First-principles data

1. amorphous InGaZnO$_4$ with 6.9 OH groups per square nanometer, reaction O-Ta(NMe2)4* + H2O → O-Ta(NMe2)3(OH)* + HNMe2 (co-reactant's ligand exchange; following O-H* + Ta(NMe2)5 → O-Ta(NMe2)4* + HNMe2; the grafted Ta is bonded to two O of the surface), 1.16 nm² cell: r2SCAN+rVV10 (remark: one patch of a glass that a learned potential made) Ta–O distance for the bond formed in the reaction, in the product 1.95 angstrom
2. amorphous SiO2 with 4.1 OH per nm², reaction O-H* + (O)2TaCl3* → (O)3TaCl2* + HCl (later ligand exchange; following O-H* + TaCl5 → O-TaCl4* + HCl and then O-H* + O-TaCl4* → (O)2TaCl3* + HCl; the grafted Ta is bonded to two O of the surface), 1.45 nm² cell: r2SCAN+rVV10 (remark: may be largely strain; one patch of a glass that a learned potential made) Ta–O distance for the bond formed in the reaction, in the product 1.93 angstrom
3. monoclinic HfO$_2$(-111) ALD starting surface with 2.3 terminal hydroxyls and 2.3 bridging hydroxyls (OH) per nm², reaction O-H* + TaCl5 → O-TaCl4* + HCl (first ligand exchange), 1.31 nm² cell: r2SCAN+rVV10 (remark: other bonds change too) Ta–O distance for the bond formed in the reaction, in the product 1.80 angstrom
4. amorphous Ta$_2$O$_5$ surface bearing 4.7 OH groups per nm², reaction OH* + BuPO3H2 → O2P(OH)Bu* + H2O (BuPO3H2 = butylphosphonic acid), 1.27 nm² cell: r2SCAN+rVV10 (remark: one patch of a glass that a learned potential made; the slab has a lower form) Ta-O distance of the bond formed in the reaction, in the product geometry 2.13 angstrom